Calculated properties

HSE06 (partly with r2SCAN force constants) + T-matrix and Boltzmann transport predicts that a Na-for-Si substitution (Na_Si) in 4H-silicon carbide (4H phase, k-type Si position, uncharged, 3 unpaired e⁻, defect conc. 1E20/cm3) (remark: the same calculation in r2SCAN missed its lab check; leaves out scattering by the defect's spin or reorientation; the change in the bonds probably reaches beyond the atoms calculated; from a small supercell, whose images affect the defect strongly) has a mean phonon-defect scattering rate (2 THz) of 0.78 ns⁻¹, a mean phonon-defect scattering rate (3 THz) of 5.2 ns⁻¹, a mean phonon-defect scattering rate (4 THz) of 35 ns⁻¹, a mean phonon-defect scattering rate (6 THz) of 190 ns⁻¹, a mean phonon-defect scattering rate (8 THz) of 120 ns⁻¹ and a mean phonon-defect scattering rate (12 THz) of 110 ns⁻¹.